DFT results

With PBEsol, we obtain for the (110) surface of MnPtSb in F-43m (8.7 Å film) a mean nearest-neighbor separation of 2.591 Å, a z_max − z_min of the slab's atomic positions of 6.890 Å and a smallest interatomic separation of 2.496 Å.

Calculations on Ge3Sn3N8 in Pm with PBE (remark: doubtful: it includes the strain energy of another functional's geometry) yield an E_f of 0.23 eV atom⁻¹.

With PBE, we obtain for ZrTiSi2 in Pmn21 an average volume per atom of 16.4 Å^3/atom.

With PBE, we obtain for SnSi2Ge in Cm an excess enthalpy over a mechanical mixture of R3m SnSi3 and R3m SnGe3 of 17.29 meV atom⁻¹.

With PBE+D4, we obtain for a sheet of CuAlAsI in R3m (1 layer) a computed VBM–CBM gap of 0.00 eV.

With WC, we obtain for a neutral Se-on-Sb antisite (3-fold site) in a sheet of Bi2Sb2Se3Te3 (20-atom cell) (remark: doubtful) a work function of 5.30 eV.

Calculations on the (11-20) surface of KYS2 in R-3m (10.1 Å film) with r2SCAN+D3(BJ) yield an ionization potential of 4.65 eV.

With PBEsol, we obtain for L12 PtNi3 in Pm-3m a bulk modulus B0 of 235 GPa.